Simulation summary

When Fe solute at the Σ5(310)[001] STGB in bcc Mo (one solute atom per 0.78 nm²) is calculated with PBEsol (remark: only its sign in r2SCAN was checked against measurements), the change in ideal work of separation per segregant atom, Rice-Wang thermodynamic model, segregant at its most favourable site on either fracture surface (negative if embrittling) is -0.42 eV.
We ran RPBE on Mg at the Σ13 (320)[001] symmetric tilt grain boundary in fcc Cu (one solute atom per 0.69 nm²) (remark: only its sign in r2SCAN was checked against measurements) and found that its change in ideal work of separation per segregant atom, Rice-Wang thermodynamic model, segregant at its most favourable site on either fracture surface (negative if embrittling) is 0.09 eV.